Computed values

When Ge1 Pb1 Se2 (space group R3m, no. 160) is calculated with r²SCAN, the clamped-ion dielectric permittivity ε(∞) is 23.00.
We ran HSE06 on Al1 Cu1 Ge1 Se4 (space group I4̄, no. 82) and found that its theoretical band gap is 2.0 eV. When Al1 Cu1 Ge1 Se4 (tetragonal) is measured, the band gap is 2.25 eV.